Calculated properties

## Mg2SnSiAs4 (I-4)
phonons at Γ and the response to a field (r²SCAN) results
ε_static as supplied to AMSET: 11.6
effective polar phonon frequency in energy units: 35 meV